Cs$_2$Li$_2$Se$_4$Zr (space group C222, no. 21), S atom occupying a Se lattice site (S$_{Se}$), 1 of 16 replaced by PET-OMat-S+D3(BJ) (machine-learned potential) -> substitution energy -0.40 eV
La8P3NS3 (space group R-3m), Se substituting for P, 1 in 6 by hybrid DFT (HSE06) (remark: doubtful: it includes the strain energy of another functional's geometry) -> substitution energy -0.81 eV
SrPdAgGe2 (space group I-4m2), Sb substituting for Ge, 1 in 10 by DFT (r2SCAN) -> substitution energy -0.35 eV
BaSi$_2$ (space group R-3m, no. 166), Sr atom occupying a Ba lattice site (Sr$_{Ba}$), 1 of 8 replaced by PBEsol+D3(BJ) (remark: doubtful: it includes the strain energy of another functional's geometry) -> substitution energy -0.03 eV
stannite Cu2CdGeSe4 (space group I-42m), Rh substituting for Ge, 1 in 4 by N12 -> substitution energy 1.45 eV
C$_4$NZr$_5$ (space group C2/m, no. 12), Ge atom occupying a C lattice site (Ge$_{C}$) (site 2 of 2), 1 of 12 replaced by hybrid DFT (HSE06) -> substitution energy 2.88 eV
Bi$_2$O$_2$Te (space group I4/mmm, no. 139), Cl atom occupying a Te lattice site (Cl$_{Te}$), 1 of 5 replaced by hybrid DFT (HSE06) (remark: doubtful: it includes the strain energy of another functional's geometry) -> substitution energy -0.77 eV
Pb$_7$S$_4$Se$_3$ (space group P1, no. 1), I atom occupying a Se lattice site (I$_{Se}$) (site 2 of 3), 1 of 6 replaced by DFT-LDA (remark: doubtful: it includes the strain energy of another functional's geometry) -> substitution energy 0.57 eV
NiWO4 (space group P2/c), Sc substituting for W, 1 in 4 by r2SCAN+rVV10 (remark: not the ground state; doubtful: it includes the strain energy of another functional's geometry) -> substitution energy 1.06 eV
GeNiZr half-Heusler, Sb atom occupying a Ge lattice site (Sb$_{Ge}$), 1 of 8 replaced by DFT-LDA (remark: doubtful: it includes the strain energy of another functional's geometry) -> substitution energy 0.53 eV
Cd$_4$Se$_6$Si (space group Cc, no. 9), Al atom occupying a Si lattice site (Al$_{Si}$), 1 of 4 replaced by DFT (PBEsol) -> substitution energy 0.37 eV
β-GaS, Ge atom occupying a Ga lattice site (Ge$_{Ga}$), 1 of 16 replaced by r2SCAN+D3(BJ) (remark: doubtful) -> substitution energy 2.22 eV
Bi$_{12}$O$_{20}$Sn (space group I23, no. 197), S atom occupying an O lattice site (S$_{O}$) (3-fold site), 1 of 20 replaced by hybrid DFT (HSE06) -> substitution energy 1.71 eV
D022 Al$_3$V, Sc atom occupying an Al lattice site (Sc$_{Al}$) (site 1 of 2), 1 of 27 replaced by hybrid DFT (HSE06) -> substitution energy 0.52 eV
1T-ZrTe2 (space group P-3m1), Pd substituting for Zr, 1 in 9 by rVV10 -> substitution energy 2.53 eV
InTe (space group C2/m, no. 12), Pb atom occupying an In lattice site (Pb$_{In}$) (site 2 of 3), 1 of 18 replaced by rVV10 (remark: doubtful) -> substitution energy 0.57 eV